Simulation summary

DFT-r2SCAN predicts that Rb4BaCaH8 (Pmna) has a formation energy of -0.37 eV per atom.